First-principles data

| compound | case | functional | remark | mean length of the bonds involved in the stretch [Å] |
|---|---|---|---|---|
| α-cristobalite SiO2(101) with 4.9 single silanols per nm² | band of the Si-O stretch of OH bonded to Si (one mode per cell) at the reacting site after the step Zr-O-H* + Hf(NMe2)4 → Zr-O-Hf(NMe2)3* + HNMe2 (earlier: ZrCl4 binds at O-H and loses Cl as HCl, then H2O replaces the grafted group's Cl with OH, releasing HCl (three times)), 1.6 nm² cell | rev-vdW-DF2 | the product may have lower forms | 1.615 |